First-principles data

When the (0001) facet of GaRu3 in #194 (6.5 Å film) is calculated with optB88-vdW, the density of states within about 0.2 eV of the Fermi level is 1.264 states/eV per atom. We ran PBE on the (010) surface of WNbO4 in Cmmm (3.5 Å film) and found that its work function is 5.1 eV.